Simulation summary

Compound & Case & Method & Remark & Lower limit on log10 of the uptake rate on the bare Si surface normalized to that on Si3N4 at 400 °C & Lower limit on log10 of the uptake rate on the bare Si surface normalized to that on Si3N4 at 500 °C & Lower limit on log10 of the uptake rate on the bare Si surface normalized to that on Si3N4 at 600 °C & Upper bound of log₁₀ of the uptake rate on bare silicon relative to Si3N4 at 400 °C & Upper bound of log₁₀ of the uptake rate on bare silicon relative to Si3N4 at 500 °C & Upper bound of log₁₀ of the uptake rate on bare silicon relative to Si3N4 at 600 °C \\
\hline
bare Si(100), with buckled dimers (p(2×2)) versus amorphous Si3N4 with 4.3 NH2 and 4.3 NH per nm² & initial uptake of B2H6 with no inhibitor, precursor at 10 Pa & transition-state theory on rev-vdW-DF2//r2SCAN+rVV10 (no better than guessing on published processes) & this method missed its lab check on sticking probabilities; first steps on ideal surfaces, not a film's selectivity; one patch of a glass that a learned potential made; the limits are for a further step that takes 1 s or no time; the slab has a lower form; this approach missed its lab check on selectivity; uptake on bare Si may be too low & -2.9 & -4.2 & -5.2 & 8.7 & 9.3 & 9.7 \\